{"compound": "BaMg₂Sb₂O₈", "space_group": "R3̄", "method": "PET-OMat-S+D3(BJ) (machine-learned potential)", "elastic tensor component C44 [GPa]": 40.90, "Hill-averaged Poisson ratio": 0.215, "longitudinal wave speed cL in a polycrystal [km s⁻¹]": 4.550, "speed of sound (shear waves, polycrystal) [km s⁻¹]": 2.743, "Debye temperature from elastic constants [K]": 372.5}
{"compound": "Sc2Ru2Al", "space_group": "Immm", "system": "+1.6% biaxial strain in the (001) plane", "method": "HSE06", "remark": "without LO-TO splitting", "highest Γ-point phonon frequency [cm^-1]": 340}
{"compound": "VSn3", "space_group": "I4/mmm", "method": "AM05", "DOS within ~0.2 eV of EF [states/eV per atom]": 0.884, "mean magnitude of the group velocity on the Fermi surface [10⁵ m/s]": 3.852, "spin polarisation in the vicinity of the Fermi level [%]": 41.84}
{"compound": "LiSc₂BiO₆", "space_group": "R3", "system": "under 8 GPa", "method": "r²SCAN+rVV10", "cell volume per atom [Å^3/atom]": 11.4}